{"compound": "YMnCo4", "space_group": "F-43m", "system": "neutral Co-on-Y antisite, 24-atom cell", "method": "AM05", "remark": "doubtful", "total spin magnetic moment of the cell [μ_B]": 40.37}
{"compound": "ordered W0.75Mo0.25(100) slab", "space_group": "#129", "system": "t_film = 9.4 Å", "method": "HSE06", "electronic density of states near the Fermi level (within about 0.2 eV) [states/eV per atom]": 0.810}
{"compound": "Bi2SnIn2", "space_group": "#12", "system": "Mg_In (2-fold site), substitution level 1/12", "method": "HSE06", "remark": "doubtful", "electronic density of states near the Fermi level (within about 0.4 eV) [states/eV per atom]": 0.407}
{"compound": "ordered Sr0.5Ca0.5Co2B2", "space_group": "#22", "method": "AM05", "electronic density of states near the Fermi level (within about 0.4 eV) [states/eV per atom]": 0.327}
{"compound": "CuAgYCa", "space_group": "#216", "system": "Ca_Y (q = 0), vs. pure elements, 32 atoms/cell", "method": "r²SCAN+SOC", "E_f [eV]": 0.1}
{"compound": "GaInSe3", "space_group": "#12", "system": "Ga_In (q = 0), 30-atom simulation cell", "method": "HSE06+D3(BJ)", "calculated largest E_g near the Fermi energy [eV]": 1.460, "calculated energy gap between occupied and unoccupied states [eV]": 1.460}
{"compound": "CdSnCl6", "space_group": "R-3", "system": "(10-10) surface, 9.0 Å film", "method": "revTPSS", "calculated energy gap [eV]": 1.8}
{"compound": "Hf2N (dihafnium nitride)", "space_group": "#58", "system": "(010) face, t_film = 5.4 Å", "method": "optB88-vdW", "WF [eV]": 3.7}
{"compound": "PtTiZrHfS8", "space_group": "#10", "method": "r²SCAN+D3(BJ)", "remark": "doubtful", "m_e* [m_e]": 0.72}
{"compound": "α-AuTi", "system": "In_Ti, substitution level 1/16", "method": "r²SCAN+rVV10", "ΔE_sub [eV]": 0.9}
{"compound": "AlGa2PAs2(010) slab", "space_group": "#44", "system": "t_film = 7.9 Å", "method": "r²SCAN+D3(BJ)", "remark": "doubtful: it includes the strain energy of another functional's geometry", "surface energy γ [J/m^2]": 1.0}
{"compound": "Ga2Mg", "space_group": "#139", "system": "Zn_Mg, substitution level 1/9", "method": "HSE06", "electronic density of states near the Fermi level (within about 0.4 eV) [states/eV per atom]": 0.347}
{"compound": "TiNaCs2Br6", "system": "(110)-oriented film, slab thickness of about 8 Å", "method": "HSE06", "remark": "doubtful: this k-mesh is coarse for a metal", "IP [eV]": 6.0}
{"compound": "Hf2TiIrO8", "system": "(010) film, about 10 Å thick ({110} on the underlying tetragonal axes), with S for the outermost O", "method": "LDA", "remark": "doubtful: the smearing may have much effect on the result", "net magnetization [μB per atom]": 0.0}
{"compound": "Zr11Y", "space_group": "#191", "system": "v_Zr (q = 0) (next to 11 Zr), 36-atom simulation cell", "method": "HSE06", "electronic density of states near the Fermi level (within about 0.4 eV) [states/eV per atom]": 0.870}
{"compound": "ordered In0.875Ga0.125P0.875Sb0.125", "space_group": "#8", "system": "v_In (q = 0) (site 5 of 7), 32-atom simulation cell", "method": "PBEsol", "remark": "doubtful: the moment doesn't fit the electron count, so bands are partly filled on this k-mesh", "total spin magnetic moment of the cell [μ_B]": 0.594, "maximum local spin moment [μ_B]": 0.099}